The jump of one solute Re atom into a neighboring Nb vacancy in Nb (space group Im-3m) (2.86 Å jump with fractional vector 0.5, 0.5, 0.5) was studied in r2SCAN + a wind-force scattering model (remark: this method missed its lab check; its sign is often wrong in transition metals), where its electron-wind coefficient K = Z*_wind ρ for current along the jump (negative for a push along the electron flow) equals 105 μΩ-cm.

The jump of one solute Mg atom into a neighboring Cu vacancy in Cu (space group Fm-3m) (2.53 Å jump with fractional vector 0, 0.5, 0.5) was studied in RPBE + a wind-force scattering model (remark: the same calculation in r2SCAN missed its lab check; the calculated sign isn't robust), where its electron-wind coefficient K = Z*_wind ρ for current along the jump (negative for a push along the electron flow) equals -8 μΩ-cm.